Q: What does r2SCAN+D3(BJ) give for a (001)-oriented surface of monoclinic Pd₆Pt₂Nb [C2/m, no. 12] (11.8 Å film)?
A: The surface energy is 2.14 J m⁻².

Task: estimate the PET-OMat-S (machine-learned potential) result for a (001)-oriented surface of tetragonal Sn₂Nb [I4/mmm, no. 139] (4.6 Å film).
Answer: surface energy 0.81 J m⁻²

Q: What does PET-OMat-S (machine-learned potential) give for the (001) surface of Y2Al [Pnma] (18.7 Å film)?
A: The surface energy is 1.14 J m⁻².

Q: What does PET-OMAD-S (machine-learned potential) give for the (100) surface of TiAl5 [Cmmm] (7.9 Å film)?
A: The surface energy is 1.44 J m⁻².

Task: estimate the SevenNet-0 (machine-learned potential) result for the (100) surface of LaNi9In2 [P4/mbm] (4.1 Å film).
Answer: surface energy 1.47 J m⁻²

Q: What does DFT (PBEsol) give for a (110)-oriented surface of tetragonal ZnTi₈ [I4/mmm, no. 139] (12.2 Å film)?
A: The surface energy is 2.08 J m⁻².

Task: estimate the WC result for the (110) surface of Cs3H2F [I4/mmm] (9.2 Å film) (remark: doubtful: it includes the strain energy of another functional's geometry).
Answer: surface energy 0.10 J m⁻²

Task: estimate the PET-OMat-S (machine-learned potential) result for a (101̄0)-oriented surface of rhombohedral InMg₅ [R32, no. 155] (9.5 Å film).
Answer: surface energy 0.64 J m⁻²

Task: estimate the DFT (PBEsol) result for a (100)-oriented surface of tetragonal InPt₈ [I4/mmm, no. 139] (8.4 Å film).
Answer: surface energy 2.31 J m⁻²

Task: estimate the DFT (r2SCAN) result for a (112̄0)-oriented surface of hexagonal PtCaAs [P6̄m2, no. 187] (6.3 Å film).
Answer: surface energy 1.15 J m⁻²

Task: estimate the DFT (PBEsol) result for a (110)-oriented surface of orthorhombic PdV [Pnma, no. 62] (7.9 Å film).
Answer: surface energy 2.40 J m⁻²

Task: estimate the HISS+SOC result for a (010)-oriented surface of monoclinic RuTaSi [P2₁/m, no. 11] (3.7 Å film) (remark: doubtful: it includes the strain energy of another functional's geometry).
Answer: surface energy 2.89 J m⁻²